First-principles data

- the (011) twin boundary in monoclinic HfO2: r2SCAN meta-GGA (remark: not checked against measurements; the cut leaves faces that lie above the crystal's plain ones; may depend on the cell's size) W_sep 3.03 J/m^2
- gas-phase reaction MoO2Br2 + SiF(OH)(OSiH3)2 → MoO2(OSiF(OSiH3)2)Br + HBr, second reactant: a molecular model of a silanol beside a fluoride; surface modeled: silica: r²SCAN-D4//ωB97X-D3(BJ) (remark: not checked against measurements) enthalpy barrier at 298 K with respect to the free reactants on the singlet potential energy surface 29.0 kJ mol⁻¹
- N on O's site with added H near the interface of amorphous SiO2 on amorphous InGaZnO4 (model 2), 1.5 Å into the amorphous InGaZnO4 from interface 1: HSE06 hybrid DFT (remark: one site in one model; not checked against measurements) detachment energy of hydrogen as a free atom, with the charge state staying at 0 4.67 eV, energy required to remove the H atom to a free atom, with the Fermi level at the CBM of amorphous InGaZnO4 4.67 eV
- amorphous InGaZnO4, Zn atom (bonded to 4 O; 2.55 Å from the defect) at an O vacancy holding one H (charge -1; as H on metal; the missing O was bonded to 1 In, 1 Ga and 1 Zn; nearest metals In at 1.6 Å, Ga at 1.7 Å, Zn at 2.5 Å, Zn at 2.7 Å and Ga at 3.7 Å): r2SCAN meta-GGA (remark: not checked against measurements; a learned potential made the glass; metals trap two of the electrons, and in HSE06 such forms are almost never as stable as charge +1; without the cell's charged background, about 0.2 eV higher per unit of positive charge; with the core hole its sign may differ) ΔEB(Zn 1s, initial state) with respect to the pristine-film Zn average 0.31 eV, Zn 1s BE shift (initial state only, same atom, defective minus pristine) 0.52 eV
- diamond cubic Si in Fd-3m, Pt on Si's site next to interstitial Na, net spin 0 μB at charge +1 and 1 μB at charge 0: DD-r²SCAN (remark: the spin is unsure; such values missed their lab check) vertical luminescence energy for conduction-band electron capture, initial defect charge +1 0.51 eV, vertical excitation energy from the defect level to the CBM, initial charge state 0 0.79 eV, vertical luminescence energy for valence-band hole capture, initial defect charge 0 0.35 eV, optical ionization energy (vertical) for hole detrapping from charge +1 0.63 eV
- the gas-phase reaction BBr3(PMe3) → BBr3 + PMe3: a collision-limit estimate on ωB97M(2)//PBE0-D3(BJ) (remark: not checked against measurements) maximum possible log10 k∞ at 200 °C, k∞ in s⁻¹ 2.4, maximum possible log10 k∞ at 300 °C, k∞ in s⁻¹ 5.3, maximum possible log10 k∞ at 400 °C, k∞ in s⁻¹ 7.3
- amorphous 2:1:3 indium-gallium-zinc oxide, O atom (bonded to 1 Ga and 3 Zn; 3.13 Å from the defect) at interstitial H (charge -1; as a hydroxyl; nearest metals Ga at 2.4 Å, Zn at 2.5 Å, Zn at 2.5 Å, In at 2.5 Å and Zn at 2.6 Å): r2SCAN meta-GGA (remark: not checked against measurements; a learned potential made the glass; it may ionize in a larger cell; metals trap two of the electrons, and in HSE06 such forms are almost never as stable as charge +1; includes a lasting rearrangement of the glass; without the cell's charged background, about 0.2 eV higher per unit of positive charge; with the core hole its sign may differ) ΔEB(O 1s, initial state) with respect to the pristine-film O average 0.05 eV, O 1s BE shift (initial state only, same atom, defective minus pristine) 0.32 eV
- gaseous BMe, name: methylboron: ωB97M-V without VV10//ωB97X-D3(BJ) (remark: not checked against measurements) isotropic static electronic polarizability 5.38 Å3
- amorphous Si3N4 with 4.3 NH2 and 4.3 NH per nm², benzotriazole adsorbed, 1.16 nm² cell: transition-state theory on r²SCAN+rVV10 (remark: not checked against measurements; one patch of a glass that a learned potential made; the slab has a lower form) kB T² d ln k_des/dT for molecular desorption at 250 °C 0.98 eV, log10(A_des / s⁻¹) for molecular desorption at 250 °C 17.1, log10 of the rate coefficient for molecular desorption in s⁻¹ at 150 °C 5.5, log10 of the rate coefficient for molecular desorption in s⁻¹ at 250 °C 7.7, log10 of the rate coefficient for molecular desorption in s⁻¹ at 350 °C 9.2, log10 of the rate coefficient for molecular desorption in s⁻¹ at 450 °C 10.3
- amorphous 2:1:2 indium-gallium-zinc oxide, O atom (neighbours Ga at 1.86 Å (which has 4 O), Ga at 2.04 Å (5 O), Zn at 2.12 Å (4 O), In at 2.24 Å (6 O)), sample 2, generated by quenching, no defect introduced, smeared by 1 eV, energy axis anchored to the peak position measured for ZnO: r²SCAN with a full core hole (remark: not checked against measurements; a learned potential made the glass) maximum cross-section σ_max of the 1st of 2 O K-edge absorption peaks 1.37 Mb, O K-edge absorption cross section at the 2nd of 2 peaks 0.51 Mb
- CoSi2 in Fm-3m, free-standing 0.31 nm thick (111) film, 3 atomic layers, both faces Si-terminated and cut 0.77 Å above the next Co layer: RPBE on rescaled r²SCAN geometries (remark: not checked against measurements) formation energy per atom relative to the parent bulk crystal at 0 K 0.643 eV/atom, effective surface energy γ_eff at 0 K (excess energy per nominal area) 1.23 J/m^2
- NiRhP in P-62m, hexagonal, crystal structure from r2SCAN: r²SCAN + SOC + Boltzmann transport with a constant mean free path (remark: not checked against measurements) relative resistivity change in a transverse magnetic field (orbital effect, averaged over three axes, B times mean free path of 100 T nm) 0.93 %, relative resistivity change in a transverse magnetic field (orbital effect, averaged over three axes, B times mean free path of 1000 T nm) 41 %, three-axis-averaged longitudinal orbital magnetoresistance at Bλ = 100 T·nm 0.18 %, three-axis-averaged longitudinal orbital magnetoresistance at Bλ = 1000 T·nm 4.6 %
- (101)-oriented α-cristobalite SiO2 with a single-silanol surface concentration of 4.9 × 10¹⁴ cm⁻², C atom (in C4H10AlO4; bonded to 3 H and C; one of 2 alike) of the adsorbed product of the step O-AlMe(OiPr)* + O3 → O-Al(OiPr)(CH2-OOOH)* (earlier: AlMe2(OiPr) monomer binds at O-H and loses Me as CH4), surface coverage 0.61 nm⁻²: r²SCAN on r²SCAN+rVV10 geometries (remark: the product may have lower forms) atoms-in-molecules (AIM) charge on C in the ground state 0.04 e, QTAIM charge of C in the presence of the core hole, including the hole's charge -1.09 e, adsorbate Bader electron gain in the core-hole state (overstates charge transfer) 0.05, range of initial-state C 1s core-level shifts among like atoms (max − min) 0.07 eV
- otherwise clean (001) surface of Si0.75Ge0.25, 2×1 reconstructed, reaction Cl* + H* → HCl(g) (recombinative desorption) at neighbouring atoms of two dimers in one row (Si-Cl and Si-H), surface supercell of 2.41 nm²: rev-vdW-DF2//r²SCAN+rVV10 (remark: r2SCAN+rVV10 missed its lab check on barriers; no saddle was found; one random arrangement of the alloy) activation barrier 2.43 eV
- the aqueous equilibrium [TeF4(H2O)] + F⁻ ⇌ [TeF5]⁻ + H2O: r²SCAN-D4/SMD//B3LYP-D4 with no outer waters (remark: the same calculation in ωB97M-V/SMD missed its lab check; the method's mean absolute error on like measurements is 8.8 log units) decadic logarithm of the complexation constant at 25 °C 21.5
- rutile SnO2 in P42/mnm, P on O's site: DD-RSH-CAM (remark: the host's gap may be too wide; this method missed its lab check) ε(+1/0) − Ev 3.71 eV, Ec − ε(+1/0) 0.43 eV, ε(0/-1) − Ev 3.99 eV, Ec − ε(0/-1) 0.15 eV
- HfZrO4 in Pc, monoclinic, point defect v_Zr, μ_tot(q = -3) = 1 μB, μ_tot(q = -4) = 0 μB, q = -4 in a metastable atomic configuration: HISS (remark: one charge is never the lowest (negative U); such values missed their lab check) reorganisation energy λ for q = -3, starting at the q = -4 equilibrium geometry 1.71 eV, mean number of phonons emitted (Huang–Rhys factor) on relaxing in charge state -3 from the charge -4 geometry 47, ħΩ (charge -3, -3/-4 configuration coordinate) 33 meV, reorganisation energy λ for q = -4, starting at the q = -3 equilibrium geometry 1.79 eV, mean number of phonons emitted (Huang–Rhys factor) on relaxing in charge state -4 from the charge -3 geometry 46, ħΩ (charge -4, -3/-4 configuration coordinate) 35 meV
- 4H-SiC, point defect N_i, 4H polytype, charge +1, C1 but nearly Cs symmetry, local vibrational mode: the 2nd highest of 3, mostly of atoms other than the defect's N: HSE06 at r²SCAN's lattice (remark: may lie within the host's longitudinal optical band) harm. freq. 997 1/cm
- clean tungsten (110) surface, (cyclopentadienyl)tris(dimethylamido)hafnium adsorbed on a full inhibitor layer of ethanethiol (bound by EtSH → C2H5S* + ½ H2; 6.1 per nm²), supercell area of 1.48 nm²: optB88-vdW//r²SCAN+rVV10 (remark: not checked against measurements) molecular adsorption energy (negative if bound) -0.58 eV
- rock-salt YP in Fm-3m, r2SCAN structure: DFT (PBEsol) ρ₀λ figure of merit in the constant-mean-free-path approximation 61.6 ×10⁻¹⁶ Ω m²
- gas-phase dissociative ionization e⁻ + Si(vinyl)Cl2 → Si(vinyl)Cl⁺ + Cl + 2 e⁻: ωB97M-V//ωB97X-D3(BJ) (remark: not checked against measurements) thermochemical threshold at 0 K 11.66 eV
- the gas-phase dissociative ionization e⁻ + Ta(OH) → Ta⁺ + OH + 2 e⁻: ωB97M-V//ωB97X-D3(BJ) (remark: not checked against measurements; an atom's spin-orbit lowering may be too small) thermochemical threshold at 0 K 12.39 eV
- gas-phase ion-pair formation e⁻ + Me2C=CH2 → CH3CCH2⁺ + CH3⁻ + e⁻, parent molecule: isobutene: B2GP-PLYP-D3(BJ)//ωB97X-D3(BJ) (remark: not checked against measurements) thermochemical threshold at 0 K 11.65 eV
- Pd2Tl in Pnma, orthorhombic, r2SCAN-relaxed structure, b < a < c: HSE06 + Boltzmann transport with a constant mean free path (remark: not checked against measurements) relative resistivity change in a transverse magnetic field (orbital effect, averaged over three axes, B times mean free path of 100 T nm) 2.3 %, relative resistivity change in a transverse magnetic field (orbital effect, averaged over three axes, B times mean free path of 1000 T nm) 51 %, three-axis-averaged longitudinal orbital magnetoresistance at Bλ = 100 T·nm 1.6 %, three-axis-averaged longitudinal orbital magnetoresistance at Bλ = 1000 T·nm 31 %
- interstitial O in a non-crystalline In-Ga-Zn mixed oxide (In:Ga:Zn = 3:1:2 by moles of metal), at a site where it rests at charge 0 as a peroxide ion, with O bonded to Ga at 1.95 Å, Zn at 2.38 Å, and O bonded to Zn at 1.98 Å, In at 2.40 Å, In at 2.50 Å, Fermi level at the conduction band minimum, against ½O2: DD-PBE0 (remark: a learned potential made the glass; not checked against measurements, and a related check on crystals missed; one site in one model) E^f (q = 0) 0.53 eV
- amorphous LuSi, melt-quenched: LDA on PBEsol geometries (remark: a learned potential made the glass) g(EF) 0.54 states/(eV atom), energy above the Cmcm crystal 0.275 eV/atom
- (Ga, F) co-substituted perovskite SrTiO3 (1 Ga on Ti sites and 1 F on O sites per 4 formula units), lowest-energy configuration found, zero stress, space group Pm: r²SCAN+rVV10 (remark: not checked against measurements) O character of the VBM 0.98, proportion of the conduction band edge derived from titanium states 0.93
- amorphous indium gallium oxide (3:1 In:Ga) with one O replaced by Cl, O site originally coordinated by two Ga at 1.84 and 1.98 Å and two In at 2.24 and 2.43 Å: HISS (remark: a learned potential made the glass; not checked against measurements; one site in one model; includes a lasting rearrangement of the glass) Ec − ε(+1/-1) -0.24 eV
- the gas-phase dissociative ionization e⁻ + ReO3(OMe) → ReO2(OMe)⁺ + O + 2 e⁻: PBE0-D3(BJ)//ωB97X-D3(BJ) (remark: not checked against measurements) thermochemical threshold at 0 K 14.82 eV
- an isolated pair of neutral Li and Sr atoms, lowest electronic state found, spin-unrestricted: scalar-relativistic r²SCAN (remark: spin-contaminated, so the true ground state's may differ) net number of unpaired electrons at 1.8 Å 1, net number of unpaired electrons at 2 Å 1, net number of unpaired electrons at 2.2 Å 1, net number of unpaired electrons at 2.4 Å 1, net number of unpaired electrons at 2.6 Å 1
- interstitial chlorine in amorphous indium zinc oxide (In:Zn = 5:1), charge -1, as a chloride ion, with Cl bonded to In at 2.55 Å, In at 2.89 Å: r2SCAN meta-GGA (remark: a learned potential made the glass) highest harmonic wavenumber of the defect with the host atoms frozen 250 1/cm, Bader charge on that Cl atom -0.70 e
- (Na, F) co-substituted perovskite SrTiO3 (1 Na on Sr sites and 1 F on O sites per 8 formula units), space group Cm, lowest-energy configuration sampled, fully relaxed at zero pressure: r²SCAN+rVV10 (remark: not checked against measurements) O character of the VBM 0.98, proportion of the conduction band edge derived from titanium states 0.92, proportion of the conduction band edge derived from oxygen states 0.05